Simulation summary

compound  space group  functional  compression modulus [GPa]
Ta₁₆SiC₈As₇  P6̄m2, #187  DFT-r2SCAN  234
Sr₃MnRuO₇  I4mm, #107  DFT-r2SCAN  152
Fe2Co13  P-1  DFT-r2SCAN  205
As₃TeSe₂  P3̄m1, #164  r2SCAN+D4  38
BaLu₂Te₄  Pnma, #62  r2SCAN+rVV10  46
AlSiCN  Pmc2₁, #26  r2SCAN+rVV10  218
HfTaN  P4/nmm, #129  DFT-r2SCAN  236
Y₃CoAl₃  Imm2, #44  DFT-r2SCAN  69